[r²SCAN shifted to the HSE06 gap] rhombohedral Sc3Li3SiS8 (space group R-3m, No. 166): refractive index at 589 nm (across c) = 2.74, refractive index at 589 nm (along c) = 2.45
[r²SCAN+rVV10] monoclinic TlRbSiTeSe2 (space group C2/m, No. 12): energy of formation = -0.72 eV/atom
[DFT (r2SCAN)] orthorhombic Zn4Ag5Sr2 (space group Fmmm, No. 69): electrons per atom (filled shells, Ag 4d) = 9.9, band centre from the Fermi level (filled shells, Ag 4d) = -5.12 eV, electrons per atom (filled shells, Zn 3d) = 10, band centre from the Fermi level (filled shells, Zn 3d) = -7.52 eV
[r²SCAN+rVV10] monoclinic In6ICl5 (space group C2/m, No. 12): mean Bader charge (In) = 0.74 e, mean Bader charge (I) = -0.60 e, mean Bader charge (Cl) = -0.76 e
[DFT (r2SCAN)] orthorhombic InY2SbO7 (space group Imma, No. 74): mean electron mass = 0.39 m_e
[DFT (r2SCAN)] rhombohedral ZnIrMgSr (space group R3m, No. 160): electrons per atom (filled shells, Ir 5d) = 8.8, band centre from the Fermi level (filled shells, Ir 5d) = -2.05 eV, electrons per atom (filled shells, Zn 3d) = 10, band centre from the Fermi level (filled shells, Zn 3d) = -7.22 eV
[r²SCAN+rVV10] Sn2SbTe4 (space group Cmmm): band centre from the Fermi level (filled shells, Sb 5p) = -3.68 eV, electrons per atom (filled shells, Te 5s) = 1.8, band centre from the Fermi level (filled shells, Te 5s) = -11.07 eV, electrons per atom (filled shells, Te 5p) = 4.3, band centre from the Fermi level (filled shells, Te 5p) = -2.51 eV
[DFT (r2SCAN)] monoclinic SnIrLa4 (space group C2/c, No. 15): absorption of a small sphere in water (400 to 700 nm) = 16 μm²/μm³, absorption of a small sphere in water (700 to 1350 nm) = 5.3 μm²/μm³
[DFT (r2SCAN)] hexagonal GaAuU (space group P63/mmc, No. 194): energy of formation = -0.47 eV/atom
[r²SCAN+rVV10] Ca3Bi4 (space group Cmcm): interband ε2 (3 eV) = 12, interband ε2 (5 eV) = 6.9
[DFT (r2SCAN)] Ca5LaMg6 (space group Immm): shear modulus = 15.7 GPa, Young's modulus = 39.6 GPa, Poisson ratio = 0.26, density = 2.13 g/cm³, hydrostatic bulk modulus = 27.5 GPa, universal anisotropy index = 3.3
[DFT (r2SCAN)] hexagonal Ga3Zr2Hf3 (space group P63/mcm, No. 193): net moment = 0.14 μB/atom
[DFT (r2SCAN)] tetragonal SnCu4Sr2Sb3 (space group P-4m2, No. 115): interband ε2 (3 eV) = 17, interband ε2 (5 eV) = 6.5
[DFT (r2SCAN)] orthorhombic AuY4Se3 (space group Cmmm, No. 65): shear modulus = 36.8 GPa, Young's modulus = 94.6 GPa, Poisson ratio = 0.29, density = 6.64 g/cm³, hydrostatic bulk modulus = 73.3 GPa, universal anisotropy index = 1.3
[DFT (r2SCAN)] monoclinic Al4HgO7 (space group C2/c, No. 15): electrons per atom (filled shells, Hg 5d) = 9.9, band centre from the valence band top (filled shells, Hg 5d) = -4.44 eV, electrons per atom (filled shells, Al 3p) = 0.7, band centre from the valence band top (filled shells, Al 3p) = -3.63 eV, electrons per atom (filled shells, O 2p) = 5.2, band centre from the valence band top (filled shells, O 2p) = -2.64 eV
[r²SCAN+rVV10] triclinic C13H14N4O4 (space group P-1, No. 2): mean Bader basin volume (C) = 9.1 Å³, mean Bader basin volume (H) = 5.5 Å³, mean Bader basin volume (O) = 16.7 Å³, mean Bader basin volume (N) = 13.0 Å³
[r²SCAN+U] monoclinic Sc2MnCoO6 (space group P21/c, No. 14): electrons per atom (filled shells, Co 3d) = 7.1, band centre from the valence band top (filled shells, Co 3d) = -2.75 eV, electrons per atom (filled shells, Mn 3d) = 4.8, band centre from the valence band top (filled shells, Mn 3d) = -4.42 eV, electrons per atom (filled shells, Sc 3d) = 1.2, band centre from the valence band top (filled shells, Sc 3d) = -3.57 eV
[hybrid DFT (HSE06)] triclinic C6H3N2SBr (space group P-1, No. 2): calculated band gap = 3.24 eV
[DFT (r2SCAN)] hexagonal SnIn11 (space group P6/mmm, No. 191): interband ε2 (3 eV) = 3.7, interband ε2 (5 eV) = 0.85
[DFT (r2SCAN)] Y3RhSn2 (space group Pnma): volume = 26.1 Å³/atom
[DFT (r2SCAN)] Tl2PbRuF8 (space group P2/m): hole mass (along b) = 1.3 m_e
[DFT (r2SCAN)] orthorhombic Pb4Pt2BaNa (space group Amm2, No. 38): electrons per atom (filled shells, Pb 6p) = 2.7, band centre from the Fermi level (filled shells, Pb 6p) = -2.61 eV
[DFT (r2SCAN)] trigonal Pd3ScY2 (space group P-3m1, No. 164) (remark: metallic, and in good metals electrons carry most of the heat): bulk over shear modulus = 3.32, longitudinal sound speed = 4.38 km/s, transverse sound speed = 2.03 km/s, mean sound speed = 2.29 km/s, Debye temperature = 249 K, minimum lattice thermal conductivity = 0.63 W/(m K)
[DFT (r2SCAN)] monoclinic In5Ir2 (space group C2/c, No. 15): nearest neighbours (Ir–In) = 2.68 Å